Simulation summary

| formula | system | functional | remark | core-electron binding energy shift ΔCEBE of Ga 2p from the Ga mean in the defect-free film [eV] |
|---|---|---|---|---|
| amorphous In-Ga-Zn oxide (In:Ga:Zn = 1:4:1) | Ga atom (with a share of the trapped electrons; neighbours O at 1.84, 1.92 and 2.01 Å; nearest metal In at 2.61 Å; 2.63 Å from the defect) at interstitial H (charge -1; as a hydroxyl; nearest metals Ga at 2.5 Å, Ga at 2.6 Å, In at 2.8 Å, Ga at 2.8 Å and Ga at 3.6 Å) | HSE06 ΔSCF on r2SCAN geometries | not checked against measurements; a learned potential made the glass; metals trap two of the electrons, and in HSE06 such forms are almost never as stable as charge +1; without the cell's charged background, about 0.2 eV higher per unit of positive charge | -0.71 |